When a neutral zinc interstitial (Zn_i) in cubic Zn4SSe3 (P-43m) (calculated in a cell of 32 atoms) is calculated with PBEsol, the calculated largest energy gap near the Fermi level is 0.956 eV and the calculated gap between the highest occupied and lowest unoccupied levels is 0.000 eV.